First-principles data

| compound | symmetry | system | method | nearest-neighbor distance of O at the dislocation core, charge state -1 [angstrom] | Löwdin atomic charge of O at the dislocation core (defect charge state -1) [e] | separation between the most favourable binding site and the centre of the dislocation core in charge state -1 [angstrom] | excess Voronoi volume, in the undecorated dislocation core, of the lowest-energy site for defect charge -1 [%] |
|---|---|---|---|---|---|---|---|
| InP | F-43m | P-site O in the core of the 30° P-core Shockley partial, Burgers vector 1/6⟨112⟩, line along ⟨110⟩, glide plane (111), core structure: glide set, with its core atoms paired along the line, one defect per 16.7 Å of line | r2SCAN meta-GGA | 2.14 | -0.76 | 0.7 | -4.3 |